Q: What does r2SCAN+rVV10 give for Pd₂NiSn₄ in #166 (+4.5% uniaxial strain along [1-100])?
A: The density of states within about 0.2 eV of the Fermi level is 0.345 states/eV per atom, the energy relative to the unstrained cell is 9.363 meV/atom and the uniaxial stress, positive in tension is 3.269 GPa.

Q: What does SCAN+rVV10 give for TaPd₂Ni in #139?
A: The density of states within about 0.2 eV of the Fermi level is 0.360 states/eV per atom and the mean Fermi velocity is 4.925 10⁵ m/s.

Task: estimate the HISS result for ZrFeNi₆ in #123.
Answer: density of states within about 0.2 eV of the Fermi level 0.294 states/eV per atom, spin polarisation near the Fermi level 13.77 % and largest spin moment on one atom 3.660 μB

Q: What does DFT-PBEsol give for HfSnMnN in #63?
A: The density of states within about 0.2 eV of the Fermi level is 0.806 states/eV per atom.

Task: estimate the DFT (LDA) result for Pt₄AgPdPb₂ in #139.
Answer: density of states within about 0.2 eV of the Fermi level 0.476 states/eV per atom

Task: estimate the DFT-r2SCAN result for Y₃Pd₃Zn₂Cd in #38.
Answer: density of states within about 0.2 eV of the Fermi level 0.673 states/eV per atom

Q: What does MS-PBEl give for NiInSn in #216?
A: The density of states within about 0.2 eV of the Fermi level is 0.350 states/eV per atom and the mean Fermi velocity is 9.797 10⁵ m/s.

Q: What does DFT-HSE06 give for LaGa2 in P6/mmm (-1% uniaxial strain along [1-100])?
A: The density of states within about 0.2 eV of the Fermi level is 0.398 states/eV per atom, the mean Fermi velocity is 6.260 10⁵ m/s, the energy relative to the unstrained cell is 1.168 meV/atom and the uniaxial stress, positive in tension is -1.628 GPa.

Task: estimate the SCAN+rVV10 result for PdSn in #191 (on the lattice of AgSn) (remark: doubtful).
Answer: density of states within about 0.2 eV of the Fermi level 0.683 states/eV per atom

Q: What does DFT-PBEsol give for InRhCo2C in P4/mmm (on the lattice of MgRhCo2C)?
A: The density of states within about 0.2 eV of the Fermi level is 0.463 states/eV per atom and the largest spin moment on one atom is 0.000 μB.

Q: What does PBEsol+SOC give for bcc iron (+1% biaxial strain in the (110) plane)?
A: The density of states within about 0.2 eV of the Fermi level is 0.952 states/eV per atom, the largest spin moment on one atom is 2.099 μB and the largest orbital moment on one atom, in size is 0.045 μB.
When unstrained Fe (Im-3m) is measured, the ordered moment is 2.18 μB (for Fe, net of 3d and 4s parts, neutron diffraction).

Task: estimate the DFT-r2SCAN result for La₅Ag₄Cd in #123 (-1% biaxial strain in the (001) plane).
Answer: density of states within about 0.2 eV of the Fermi level 0.902 states/eV per atom and mean in-plane stress, positive in tension -0.548 GPa